First-principles data

Compound	Space group	Theory	Result
tetragonal YMg₂Rh₂	P4/mbm, no. 127	r2SCAN	electrons per atom (filled shells, Y 4d) 2.3; band centre from the Fermi level (filled shells, Y 4d) -2.28 eV; electrons per atom (filled shells, Rh 4d) 8.8; band centre from the Fermi level (filled shells, Rh 4d) -2.11 eV
orthorhombic Zn₃In	Cmcm, no. 63	r2SCAN	electrons per atom (filled shells, Zn 3d) 10; band centre from the Fermi level (filled shells, Zn 3d) -7.90 eV; electrons per atom (filled shells, In 5s) 1.6; band centre from the Fermi level (filled shells, In 5s) -5.29 eV; electrons per atom (filled shells, In 5p) 2.7; band centre from the Fermi level (filled shells, In 5p) -3.71 eV
triclinic GdAl₂₂O₃₄	P1̄, no. 2	r2SCAN	electrons per atom (filled shells, Gd 5d) 1.4; band centre from the valence band top (filled shells, Gd 5d) -3.15 eV; electrons per atom (filled shells, Gd 4f) 7.0; band centre from the valence band top (filled shells, Gd 4f) -6.86 eV; electrons per atom (filled shells, Al 3p) 0.7; band centre from the valence band top (filled shells, Al 3p) -8.45 eV
monoclinic Rb₃Ce₂SnS₆	C2/m, no. 12	r²SCAN+rVV10	electrons per atom (filled shells, Rb 4p) 6.0; band centre from the Fermi level (filled shells, Rb 4p) -11.17 eV; electrons per atom (filled shells, Ce 5d) 2.0; electrons per atom (filled shells, Ce 4f) 1.1; band centre from the Fermi level (filled shells, Ce 4f) -0.84 eV; electrons per atom (filled shells, Sn 5s) 1.9
monoclinic Ba₃Au₂Al₄	C2/m, no. 12	r2SCAN	electrons per atom (filled shells, Ba 5p) 6.0; band centre from the Fermi level (filled shells, Ba 5p) -13.90 eV; electrons per atom (filled shells, Au 5d) 9.6; band centre from the Fermi level (filled shells, Au 5d) -5.11 eV; electrons per atom (filled shells, Al 3p) 2.7; band centre from the Fermi level (filled shells, Al 3p) -2.07 eV
triclinic C₁₆H₁₄Cl₂Mo₂N₆O₅	P1̄, no. 2	r²SCAN+rVV10	electrons per atom (filled shells, N 2p) 3.4; band centre from the valence band top (filled shells, N 2p) -4.86 eV; electrons per atom (filled shells, H 1s) 0.7; band centre from the valence band top (filled shells, H 1s) -6.10 eV; electrons per atom (filled shells, Cl 3p) 5.5; band centre from the valence band top (filled shells, Cl 3p) -1.66 eV
rhombohedral BaCaPdAu	R3m, no. 160	r2SCAN	electrons per atom (filled shells, Ba 5p) 6.0; band centre from the Fermi level (filled shells, Ba 5p) -14.02 eV; electrons per atom (filled shells, Pd 4d) 9.7; band centre from the Fermi level (filled shells, Pd 4d) -2.56 eV; electrons per atom (filled shells, Au 5d) 9.8; band centre from the Fermi level (filled shells, Au 5d) -4.75 eV
orthorhombic BaIn₄Ga	Cmcm, no. 63	r2SCAN	electrons per atom (filled shells, Ba 5p) 5.9; band centre from the Fermi level (filled shells, Ba 5p) -14.04 eV; electrons per atom (filled shells, In 5s) 1.3; band centre from the Fermi level (filled shells, In 5s) -4.91 eV; electrons per atom (filled shells, In 5p) 1.9; band centre from the Fermi level (filled shells, In 5p) -2.97 eV
monoclinic K₆Au₂HgO	C2/m, no. 12	r2SCAN	electrons per atom (filled shells, K 3p) 5.9; band centre from the Fermi level (filled shells, K 3p) -15.35 eV; electrons per atom (filled shells, Au 5d) 9.9; band centre from the Fermi level (filled shells, Au 5d) -3.99 eV; electrons per atom (filled shells, Hg 5d) 10; band centre from the Fermi level (filled shells, Hg 5d) -7.68 eV
hexagonal Y₃Mg₃Ir₂Zn	P6̄2m, no. 189	r2SCAN	electrons per atom (filled shells, Y 4d) 2.3; band centre from the Fermi level (filled shells, Y 4d) -2.29 eV; electrons per atom (filled shells, Ir 5d) 8.4; band centre from the Fermi level (filled shells, Ir 5d) -2.39 eV; electrons per atom (filled shells, Zn 3d) 10; band centre from the Fermi level (filled shells, Zn 3d) -7.58 eV
Sc2Fe2Ga2C	C2/m	r2SCAN	electrons per atom (filled shells, Sc 3d) 1.8; band centre from the Fermi level (filled shells, Sc 3d) -2.21 eV; electrons per atom (filled shells, Fe 3d) 6.7; band centre from the Fermi level (filled shells, Fe 3d) -2.63 eV; electrons per atom (filled shells, Ga 4s) 1.2; band centre from the Fermi level (filled shells, Ga 4s) -6.82 eV
HfZrBiAs	P63mc	r2SCAN	electrons per atom (filled shells, Bi 6p) 3.6; band centre from the Fermi level (filled shells, Bi 6p) -2.93 eV; electrons per atom (filled shells, As 4s) 1.5; band centre from the Fermi level (filled shells, As 4s) -12.12 eV; electrons per atom (filled shells, As 4p) 3.7; band centre from the Fermi level (filled shells, As 4p) -4.25 eV